First-principles data

compound, space group, system, functional, remark, result
intermetallic DyNiSn, "Pnma, no. 62", -, DFT (r2SCAN), -, volumetric mass density 9.38 g/cm3; energy relative to the most stable decomposition products -43 meV/atom; total DOS at the Fermi energy 0.53 per eV per atom
intermetallic LiFe3Ni12, "P4/mmm, no. 123", -, DFT (r2SCAN), -, incompressibility 189 GPa
Ga2VO4, P4122, -, r2SCAN+U+rVV10, -, average volume per atom 10.3 Å³/atom
cobalt germanide (Co5Ge3), "C2/c, no. 15", -, DFT (r2SCAN), -, volumetric mass density 8.76 g/cm3; energy relative to the most stable decomposition products 77 meV/atom; cohesive energy of the solid 4.41 eV per atom; total DOS at the Fermi energy 0.36 per eV per atom
thallium vanadium oxide (TlV4O8), "Cm, no. 8", -, G0W0 from HSE06, -, "minimum spin-conserving direct band gap (HSE06+G0W0) 1.30 eV; CBM exchange splitting (G0W0, HSE06 starting point) 0.38 eV; HSE06+G0W0 band gap 1.25 eV; VBM spin splitting (G0W0, HSE06 starting point) 2.05 eV"
AgVP2S6, "P1, no. 1", -, r2SCAN+rVV10, -, incompressibility 34 GPa
orthorhombic ZnSiN2, Pna21, -, DFT (r2SCAN), -, shear modulus G 127 GPa; Young's modulus 318 GPa
copper tantalum niobium sulfide (CuTaNbS4), "P3m1, no. 156", -, DFT (r2SCAN), -, average volume per atom 18.2 Å³/atom
TiVGeC, "P-3m1, no. 164", -, DFT (r2SCAN), -, formation energy -0.71 eV per atom
LiAl3P2Se2, "P-4m2, no. 115", (001) face, DFT (r2SCAN), -, surface energy γ 0.48 J/m^2
Ru4Ir5, I4/mmm, (211) surface, DFT (r2SCAN), -, surface energy γ 3.07 J/m^2
intermetallic MgGa2, "P63/mmc, no. 194", -, DFT (r2SCAN), -, incompressibility 61 GPa
intermetallic TiTaRu2, "Fm-3m, no. 225", (221) face, DFT (r2SCAN), -, surface energy γ 2.57 J/m^2
lithium cobalt iron oxide (Li3Co2FeO6), "C2/m, no. 12", -, r2SCAN+U, -, volumetric mass density 4.99 g/cm3; energy relative to the most stable decomposition products 76 meV/atom
copper cobalt oxide (Cu2CoO4), "Fd-3m, no. 227", -, HSEsol, -, average volume per atom 9.7 Å³/atom
pyrochlore thulium stannate, -, -, DFT (r2SCAN), -, shear modulus G 106.8 GPa; Young's modulus 271 GPa
intermetallic NdCo2Ga5, "Immm, no. 71", "(121) face, spin-unpolarized", DFT (r2SCAN), -, work function φ 4.17 eV
FeCo3B4, Pm, "double counting: fixed, bands: r2scan, kelvin: 600", r2SCAN+DMFT at 600 K with a fixed double counting, -, relative DMFT spectral weight of the magnetic ions at the poorer gap edge (taken as 0 for no gap or a gap set by a wide band) 0.00 %
CdSnGeAsP, "I41md, no. 109", -, r2SCAN+rVV10, -, theoretical E_g 0.00 eV
Cu9(PO4)8, P-1, -, a test of r2SCAN+U's magnetic order (no splitting calculated), not an altermagnet, mean AM spin splitting at the HSE06 level 0.000 eV
niobium iron boride (NbFeB3), "Cmcm, no. 63", -, DFT (r2SCAN), -, theoretical E_g 0.00 eV
Y2Te5O13, "P-1, no. 2", -, r2SCAN+U, -, volumetric mass density 5.45 g/cm3; energy relative to the most stable decomposition products -3 meV/atom
Heusler LuCu2In, "Fm-3m, no. 225", -, r2SCAN+rVV10, -, formation energy -0.35 eV per atom
tantalum gallium carbide (Ta5Ga2C3), "R-3m, no. 166", (01-18) face, DFT (r2SCAN), -, surface energy γ 2.38 J/m^2